Computed values

At the r2SCAN+rVV10 level, tetragonal K2NaTaTe4 in I-42m shows an average electron effective mass of 0.91 m₀.
According to HSE06 with spin–orbit coupling, LaBiOSe2 in P4/nmm has an average electron effective mass of 0.14 m₀.
According to r2SCAN+rVV10, cubic Cs2KIrCl6 in Fm-3m has an average electron effective mass of 0.99 m₀.
According to r²SCAN, monoclinic Ag4MnGe2S7 in Cc has an average electron effective mass of 0.26 m₀.
At the r²SCAN level, orthorhombic NaLi2CuS2 in Ibam shows an average electron effective mass of 0.46 m₀.
At the r²SCAN level, cubic Mg3Si6As8 in P4332 shows an average electron effective mass of 0.72 m₀.
At the r2SCAN+rVV10 level, rhombohedral K4La3NpTe8 in R-3m shows an average electron effective mass of 0.64 m₀.
According to r²SCAN, monoclinic Li3TaO4 in P2/c has an average electron effective mass of 1.60 m₀.
At the r2SCAN+rVV10 level, tetragonal BeSiSb2 in I-42d shows an average electron effective mass of 0.37 m₀.
At the r2SCAN+rVV10 level, monoclinic Rb2ThCl8 in C2/m shows an average electron effective mass of 40.00 m₀.
At the r2SCAN+rVV10 level, rhombohedral CsRb2Au3P2 in R-3m shows an average electron effective mass of 0.35 m₀.
According to r²SCAN, monoclinic Na2BePH in P21/m has an average electron effective mass of 0.49 m₀.
According to r2SCAN+rVV10, KPuSe2 in R-3m has an average electron effective mass of 11.00 m₀.
According to r2SCAN+rVV10, rhombohedral K2HgCdBr6 in R3 has an average electron effective mass of 0.38 m₀.
At the r²SCAN level, rhombohedral Mg2Al3MoS8 in R-3m shows an average electron effective mass of 1.10 m₀.
At the r2SCAN+rVV10 level, monoclinic C3HClS3 in P21/c shows an average electron effective mass of 2.90 m₀.